Computed values

anhydrite (anhydrous calcium sulfate), (100) slab, film thickness 10.5 Å; PBEsol0; computed energy gap 8.1 eV
monoclinic BiSc2SbSe2Te4 [#6]; HSE06; computed energy gap 0.9 eV
Cu2IrOsO6 [R-3]; PBE+U; computed energy gap 0.0 eV
PtNiSi2 [Pmn21], (100) surface, 3.5 Å film; PBEsol; computed energy gap 0.0 eV
monoclinic Pb4Sn2SeSTe4 [#8]; HSE06; computed energy gap 0.8 eV
tetragonal LaMn2Ge2(101) [#139], film thickness 11.3 Å; LDA; computed energy gap 0.0 eV
antifluorite dilithium sulfide(110) [#225], film thickness 4.0 Å; HSE06; computed energy gap 4.4 eV
BeNi3Al2, (010) film, about 12 Å thick ({110} on the underlying cubic axes), with Ga for the outermost Al; PBE; computed energy gap 0.0 eV
trigonal Cu2InAlO4(10-10) [#164], film thickness 5.3 Å; PBEsol; computed energy gap 0.7 eV
monoclinic ScGaAl2SiO8 [#8]; PBEsol; computed energy gap 3.4 eV
hexagonal HfVN2(11-20) [#187], film thickness 8.9 Å; LDA; computed energy gap 0.0 eV
monoclinic Mg4In8Sb3As [#8]; PBEsol; computed energy gap 0.0 eV